DFT results

GGA-PBEsol predicts that iron-site manganese in FePt5 (P-62m) (sublattice concentration 1/6) has a DOS within ~0.4 eV of E_F of 1.128 states/eV per atom, a spin polarization ratio near the Fermi energy of 0.17 %, a total magnetic moment per cell of 28.61 μ_B and a highest spin magnetic moment among all atomic sites of 3.684 μ_B.

GGA-PBEsol gives nickel-site zinc in ScTiIrNi (F-43m) (sublattice concentration 1/8) a DOS within ~0.4 eV of E_F of 0.879 states/eV per atom.

rVV10 gives Pt2Te2Se5S3 (P1) a DOS within ~0.4 eV of E_F of 0.321 states/eV per atom, a Hill shear modulus of 15.85 GPa, an aggregate Young's modulus Y (VRH) of 41.16 GPa, a max. Γ phonon freq. (computed cell) of 260.2 cm⁻¹, a mixing enthalpy with respect to C2/m PtTeSe4 and C2/m PtTeS4 of 4.654 meV/atom and a Poisson's ratio (Voigt–Reuss–Hill average) of 0.299.

GGA-PBEsol gives a neutral missing aluminum atom (next to 4 Co, 3 Cu and 1 Ru) in RuCo2CuAl4 (R-3m) (supercell size: 32 atoms) a DOS within ~0.4 eV of E_F of 0.534 states/eV per atom.

GGA-PBEsol gives scandium-site zirconium in Mg6LaSc (P4/mmm) (sublattice concentration 1/4) a DOS within ~0.4 eV of E_F of 0.561 states/eV per atom.

optB88-vdW gives Sc3Pt2Au (P4/mmm) a DOS within ~0.4 eV of E_F of 0.692 states/eV per atom.

r²SCAN gives HfTi3C2N2 (C2/m) a DOS within ~0.4 eV of E_F of 0.325 states/eV per atom.

GGA-PBEsol predicts that CrIr5 (Amm2) has a DOS within ~0.4 eV of E_F of 0.901 states/eV per atom.